FeMnO3 [P2_1/m] / MGGAC / largest atomic spin magnetic moment 3.815 Bohr magnetons
CdFeC2O6 [R-3], spins alternating (0001) planes / DFT-PBEsol / largest atomic spin magnetic moment 3.483 Bohr magnetons
FePS4 [C2/m], on the lattice of FePSe4 / r2SCAN+rVV10 / largest atomic spin magnetic moment 1.265 Bohr magnetons
CoNi5O8 [F-43m], -2% biaxial strain in the (111) plane / DFT-HSE06 (remark: doubtful) / largest atomic spin magnetic moment 2.905 Bohr magnetons
LiLa2FeO6 [R-3], +1.5% [0001] uniaxial strain, lateral dimensions fixed / DFT-r2SCAN (remark: not the ground state) / largest atomic spin magnetic moment 2.475 Bohr magnetons / E_strained − E_unstrained 2.049 meV/atom / uniaxial stress (tension positive) 3.835 GPa
Gd2Pt4Hg2As3 [I41/amd] / PBE+U / largest atomic spin magnetic moment 6.900 Bohr magnetons
manganese(II) selenate [Cmcm], under biaxial strain of -1.5% in the (001) plane / revTPSS / largest atomic spin magnetic moment 4.464 Bohr magnetons; vs observed: unstrained MnSeO4 (α, NiSO4 type, Cmcm): ordered moment 4.76 μB (for Mn, 5 K, neutron diffraction)
Mg3MnO4 [Pmmm], +1.6% biaxial strain in the (010) plane / SCAN+rVV10 / largest atomic spin magnetic moment 4.457 Bohr magnetons
Ba6Ni5O15 [R32] / DFT-PBEsol / largest atomic spin magnetic moment 1.504 Bohr magnetons
Gd4PdO7 [C2/m] / DFT-r2SCAN / largest atomic spin magnetic moment 6.749 Bohr magnetons
Ba3V2O3S4 [P63] / DFT-HSE06 / largest atomic spin magnetic moment 1.887 Bohr magnetons
ordered MgMnS1.5Se0.5 [R3m], in the unit cell of Mg2Cd2S3Se / TASK / largest atomic spin magnetic moment 4.581 Bohr magnetons